Ag1 Sc1 Se1 Sr1 Te2 (Cmc2$_1$) was studied in DFT-HSE06 (remark: doubtful: it includes the strain energy of another functional's geometry), where its energy of mixing from SrScAgTe3 and SrScAgSe3 in the Cmcm structure equals 15.25 meV/atom.